Computed values

We ran r²SCAN+rVV10 on the reaction Al-O-H* + ZrCl4 → Al-O-ZrCl3* + HCl (next cycle's ligand exchange; following O-H* + AlMe3 → O-AlMe2* + CH4 and then O-AlMe2* + H2O → O-AlMe(OH)* + CH4 and then O-AlMe(OH)* + H2O → O-Al(OH)2* + CH4; the grafted Al is bonded to one O and one OH of the surface) on hydroxylated α-cristobalite SiO2(101) (single silanols, 4.9 OH/nm²) (computational cell spanning 1.63 nm^2) (remark: this method missed its lab check on barriers; the starting surface has a lower form) and found that its reaction barrier with respect to the adsorbed initial state is 1.07 eV, its energy of the activated complex with the isolated reactants taken as zero is -0.72 eV, its reverse barrier from the adsorbed products is 0.23 eV and its overall barrier height including desorption, max(Ej − Ei) over all states i and later states j is 1.30 eV.